Simulation summary

At the GGA-PBEsol level, InN3Sc2 [C2/m] shows an a of 10.16 angstrom, a unit-cell parameter b of 4.526 angstrom, a unit-cell parameter c of 6.413 angstrom, a ρ of 5.874 g/cm^3, an average nearest-neighbor distance of 2.232 angstrom and a β angle of the conventional unit cell of 108.9 degrees.

According to GGA-PBE, the (11-20) surface of MgZn3S2Te2 [P3m1] (8.3 Å film) has an electron affinity of 3.5 eV.

At the GGA-PBEsol level, a 2D sheet of ClY shows a work function φ of 4.7 eV.

At the SevenNet-l3i5 (machine-learned potential) level, substitutional Mn on the Sn site (site 3 of 4) in ordered Sn0.5Ge0.5 [P3m1] (substituted fraction x = 1/16) shows a substitutional energy of 1.2 eV.

At the HSE06 level, the Hg2S2TeZn (1 0 0) surface [Imm2] (6.4 Å thick layer) shows a theoretical electronic band gap of 2.1 eV.

At the r²SCAN+D3(BJ) level, a 2D sheet of Ga2In4Se5Te [Cm] (2-layer stack) shows an average nearest-neighbor distance of 2.583 angstrom, a z_max − z_min of the atomic positions of 13.86 angstrom and an average spacing between neighboring layers of 8.429 angstrom.

At the GGA-PBEsol level, K substituting for Sr in SrPd2PAs [P4mm] (25% K) shows a DOS near EF (about ±0.4 eV) of 0.415 states/eV per atom.

At the GGA-PBEsol level, the neutral N self-interstitial in ordered Sc0.5In0.5N [P-6m2] (32-site supercell, all Δμ = 0 relative to the elemental phases) shows an E_f of 2.4 eV.

According to PBE+D3, substitutional Si on the Al site (site 1 of 3) in AlAsInP [P3m1] (substituted fraction x = 1/9) (remark: doubtful: it includes the strain energy of another functional's geometry) has a substitutional energy of 1.5 eV.

According to r²SCAN, the (110) surface of Heusler MnNi2Sn [Fm-3m] (6.3 Å film) has a theoretical electronic band gap of 0.0 eV.

According to rev-vdW-DF2, a 2D sheet of MgO2Pb [P4mm] (2-layer stack) has an average nearest-neighbor distance of 2.145 angstrom, a z_max − z_min of the atomic positions of 24.32 angstrom and an average spacing between neighboring layers of 13.55 angstrom.

According to GGA-PBE, the CaCdF4 (1 0 0) surface [Pmmn] (3.9 Å thick layer) has a specific surface energy of 0.4 J/m².

At the GGA-PBE level, AgF4Y [R-3m] shows an a of 3.969 angstrom, a unit-cell parameter c of 20.12 angstrom, a ρ of 4.950 g/cm^3, an average nearest-neighbor distance of 2.294 angstrom and a shortest interatomic distance of 2.168 angstrom.

According to LDA, a neutral H interstitial in Hf3TiO8 [I-42m] (24-atom cell, from the pure elements) (remark: doubtful: it includes the strain energy of another functional's geometry) has an E_f of 1.5 eV.

At the GGA-PBEsol level, a 2D sheet of NbS3TeW (remark: doubtful) shows a DOS near EF (about ±0.4 eV) of 0.508 states/eV per atom.

According to HSE06@PBE, the neutral Hf vacancy in HfO4Si [F-43m] (simulation box of 24 atoms) has a theoretical max. energy gap near EF of 3.056 eV, a theoretical electronic gap between occupied and empty levels of 2.963 eV, a M_tot per cell of 4 μB and a highest spin magnetic moment among all atomic sites of 0.475 μB. In the lab, undoped HfO4Si (amorphous) shows a band gap of 6.0 eV.